We ran r2SCAN on r2SCAN+rVV10 geometries on a C atom (in C6H6N; bonded to H and 2 C, and to Zr of the surface) of the adsorbed product of the step OH* + aniline → NHPh* + H2O on hydroxyl-covered monoclinic ZrO₂(1̄11) with a bridging OH density of 4.5 × 10¹⁴ cm⁻² (surface coverage 0.75 nm⁻²) (remark: the product may have lower forms) and found that its net Bader charge of the carbon atom in the ground state is -0.15 e, its Bader charge of C with the core hole (hole charge included) is -1.31 e and its increase in the adsorbate's Bader electron population with the core hole (an overestimate of the charge transfer) is 0.19.

When wurtzite AlN with 4.17% Ga and 4.17% Lu on the cation sublattice (zero stress, one Al₄₄Ga₂Lu₂N₄₈ special quasirandom structure (SQS), single-domain) is calculated with DFT (r2SCAN) (remark: not checked against measurements), the piezoelectric tensor element e33 is 1.49 C/m², the piezoelectric tensor element e31 is -0.58 C/m², the piezoelectric tensor element e15 is -0.31 C/m² and the e31,f piezoelectric coefficient of a substrate-clamped film is -1.04 C/m².

We ran PBEsol on r2SCAN geometries on an extra Ba atom in fluorosilicate glass (SiOF) with 7% F (charge 0, mean over cells' lowest sites) (remark: not checked against measurements; the glass is a bond-switching model) and found that its E_sol (ref. bulk Ba) is -0.86 eV and its E_sol (ref. free Ba atom) is -2.98 eV.

We ran r2SCAN+rVV10 on the reaction [C6H17N2Si]* + Ru(tmm)(CO)3 → [C6H17N2Si]Ru(tmm)(CO)2* + CO (Ru(tmm)(CO)3 = tricarbonyl(trimethylenemethane)ruthenium) at a full inhibitor layer of bis(dimethylamino)dimethylsilane (bound by SiMe2(NMe2)2 → SiC6H17N2* + ½ H2; 1.9 per nm²) on clean Ru(0001) (simulation cell cross-section 1.57 nm²) (remark: an unconfirmed saddle) and found that its TS bond length of the reacting Ru–N pair is 2.90 angstrom and its TS bond length of the reacting Ru–C pair is 2.66 angstrom.

When MoO2Cl2 adsorbed on a full inhibitor layer of acetylacetone (enol) (bound by Hacac + OH* → C5H7O2* + H2O; 3.6 per nm²) on a-Al₂O₃ with a surface OH coverage of 7.2 per nm² (simulation cell cross-section 1.11 nm²) is calculated with r2SCAN+rVV10 (remark: not checked against measurements; one patch of a glass that a learned potential made; the slab has a lower form), the molecular adsorption energy, E(surface + molecule) − E(surface) − E(molecule) is -0.42 eV.

We ran RPBE on molybdenum cluster (n = 2) on a bare TiN(100) substrate (best structure from the search, no reaction with the substrate) (remark: the same calculation in r2SCAN+rVV10 missed its lab check) and found that its energy per atom to break the cluster up completely into isolated adatoms on the surface is 1.28 eV, its adatom detachment energy (one atom, final state an isolated adatom) is 2.56 eV, its E_form per atom (vs. bulk metal) is 2.68 eV and its E_bind per atom, free-atom reference (positive = stable) is 2.97 eV.

When the gas-phase dissociative electron attachment e⁻ + S(OH)(OEt) → S(OH) + OEt⁻ is calculated with B2GP-PLYP-D3(BJ)//ωB97X-D3(BJ) (remark: not checked against measurements), the thermochemical onset at 0 K is 1.08 eV.

We ran scalar-relativistic CCSD(T) on the oxygen–sodium neutral-atom pair in isolation (lowest electronic state found, relative to the separated-atom limit) (remark: not checked against measurements; less sure, as one determinant describes the pair poorly) and found that its interaction potential at an internuclear distance of 1.1 Å is 14.69 eV.

We ran DFT (r2SCAN) on an O atom (neighbours Ga at 1.83 Å (which has 4 O), Ga at 1.87 Å (4 O), Ga at 2.02 Å (6 O); 3.39 Å from the defect) at an O vacancy (charge +2; the missing O was bonded to 1 In and 2 Ga; nearest metals Ga at 2.6 Å, In at 2.7 Å, Ga at 3.1 Å, Ga at 3.3 Å and Zn at 3.4 Å) in amorphous In-Ga-Zn-O (In:Ga:Zn = 1:4:1) (remark: such values missed their lab check; a learned potential made the glass; includes a lasting rearrangement of the glass; the sign means little, as η is near 1) and found that its ¹⁷O quadrupole coupling constant (C_Q) is -3.45 MHz and its quadrupolar asymmetry parameter ηQ is 0.91.

We ran PBE0-D3(BJ) on the gas-phase reaction WCp2H2 → WCp2 + H2 (remark: not checked against measurements; spin-orbit coupling is treated only roughly) and found that its enthalpy of reaction at 298 K is 177.5 kJ/mol and its ΔrS(298 K, 1 bar) is 136 J/(mol K).

We ran B2GP-PLYP-D3(BJ)//ωB97X-D3(BJ) on electron-impact cracking of ScCl₃(CO) gas to ScCl₂(CO)⁺ + Cl + 2e⁻ (remark: not checked against measurements) and found that its thermochemical onset at 0 K is 11.94 eV.

We ran RPBE//rev-vdW-DF2 on the reaction SiHOCH(CH2N(CH3)2)(CH3)* → dmap* + SiH* on Ni-terminated δ-Ni2Si(100) (axes b < a < c) (dmap: 1-dimethylamino-2-propoxide) (remark: not checked against measurements) and found that its ΔE of reaction with adsorbates at infinite separation is 0.19 eV.